Calculated properties

Within DFT-PBEsol, SnCo2Ge (No. 14) is found to have a formation enthalpy of -0.19 eV/atom.
RuPdZnGa (F-43m) was studied in DFT-PBEsol, where its formation enthalpy equals -0.40 eV/atom.
Within OFR2, NiLa5Te2 (No. 55) (remark: doubtful: it includes the strain energy of another functional's geometry) is found to have a formation enthalpy of -0.94 eV/atom.
Ca3NiMnO6 (R-3c) was studied in mBEEF (remark: not the ground state; doubtful: it includes the strain energy of another functional's geometry), where its formation enthalpy equals -2.60 eV/atom.